HSE06 (partly with r2SCAN force constants) + T-matrix and Boltzmann transport predicts that a Ce_Ga center in GaInZnO4 (No. 160) (ordered model, charge +1, no free-carrier scattering, 1e20 defects/cm³) (remark: the same calculation in r2SCAN missed its lab check on dopants that give free carriers; the defect's scattering is probably a little low; the real, disordered material conducts heat much less well) has an average inverse relaxation time for phonon-defect scattering at 0.5 THz of 0.017 ns⁻¹, an average inverse relaxation time for phonon-defect scattering at 1 THz of 0.34 ns⁻¹, an average inverse relaxation time for phonon-defect scattering at 1.5 THz of 3.0 ns⁻¹, an average inverse relaxation time for phonon-defect scattering at 2 THz of 27 ns⁻¹, an average inverse relaxation time for phonon-defect scattering at 3 THz of 71 ns⁻¹ and an average inverse relaxation time for phonon-defect scattering at 4 THz of 40 ns⁻¹.
HSE06 (partly with r2SCAN force constants) + T-matrix and Boltzmann transport predicts that a Co_Zn center in wurtzite ZnO (No. 186) (neutral, 3 unpaired electrons, 1e20 defects/cm³) (remark: the same calculation in r2SCAN missed its lab check; leaves out scattering by the defect's spin or reorientation; the change in the bonds probably reaches beyond the atoms calculated) has an average inverse relaxation time for phonon-defect scattering at 1.5 THz of 0.031 ns⁻¹, an average inverse relaxation time for phonon-defect scattering at 2 THz of 0.090 ns⁻¹, an average inverse relaxation time for phonon-defect scattering at 3 THz of 0.76 ns⁻¹ and an average inverse relaxation time for phonon-defect scattering at 4 THz of 1.6 ns⁻¹.
PBEsol (partly with r2SCAN force constants) + T-matrix and Boltzmann transport gives interstitial Al in zinc-blende BP (F-43m) (charge +2, 1 unpaired electron, no free-carrier scattering, 1e20 defects/cm³) (remark: the same calculation in r2SCAN missed its lab check on dopants that give free carriers; leaves out scattering by the defect's spin or reorientation; from a small supercell, whose images affect the defect strongly; sensitive to a small gap between the defect's levels) an average inverse relaxation time for phonon-defect scattering at 1.5 THz of 0.062 ns⁻¹, an average inverse relaxation time for phonon-defect scattering at 2 THz of 0.21 ns⁻¹, an average inverse relaxation time for phonon-defect scattering at 3 THz of 1.3 ns⁻¹, an average inverse relaxation time for phonon-defect scattering at 4 THz of 5.9 ns⁻¹, an average inverse relaxation time for phonon-defect scattering at 6 THz of 89 ns⁻¹ and an average inverse relaxation time for phonon-defect scattering at 8 THz of 130 ns⁻¹.
PBEsol (partly with r2SCAN force constants) + T-matrix and Boltzmann transport predicts that a Fe_C center in 4H-SiC (4H polytype, quasi-cubic (k) C site, charge +1, 1 unpaired electron, Fe relaxed off the site, like an interstitial beside a vacancy, no free-carrier scattering, 1e20 defects/cm³) (remark: the same calculation in r2SCAN missed its lab check on dopants that give free carriers; the defect's scattering is probably a little low; leaves out scattering by the defect's spin or reorientation; from a small supercell, whose images affect the defect strongly) has an average inverse relaxation time for phonon-defect scattering at 2 THz of 2.2 ns⁻¹, an average inverse relaxation time for phonon-defect scattering at 3 THz of 230 ns⁻¹, an average inverse relaxation time for phonon-defect scattering at 4 THz of 230 ns⁻¹, an average inverse relaxation time for phonon-defect scattering at 6 THz of 140 ns⁻¹, an average inverse relaxation time for phonon-defect scattering at 8 THz of 160 ns⁻¹ and an average inverse relaxation time for phonon-defect scattering at 12 THz of 150 ns⁻¹.